Computed values

- crystalline SiO2 in the α-cristobalite form, (101) face, with 4.9 F atoms/nm², ligand transfer F* + Hhfac → hfac* + HF, which hands hfac to a top Si atom (originally bonded to 3 O and 1 F), 1.63 nm² surface cell: r²SCAN+rVV10 (remark: this method missed its lab check on barriers) ΔE‡ relative to the adsorbed state 1.27 eV, saddle-point energy relative to the separated reactants 0.72 eV, reverse barrier from the adsorbed products 0.09 eV, maximum energy climb along the path through desorption, from any state to a later one 1.39 eV